Calculated properties

When hexagonal La3Rh2In3 (P-62m, hexagonal) is calculated with r2SCAN, the density of states within about 0.4 eV of the Fermi energy is 0.702 states/eV per atom, the Voigt–Reuss–Hill shear modulus is 24.62 GPa, the E_Hill is 66.18 GPa, the elastic stiffness coefficient c11 is 100.7 GPa, the elastic stiffness coefficient c12 is 60.28 GPa and the elastic stiffness coefficient c13 is 56.84 GPa.

We ran PBEsol on trigonal VSnGe (P3_212, trigonal) and found that its net magnetic moment μ is 0.08 μB/atom.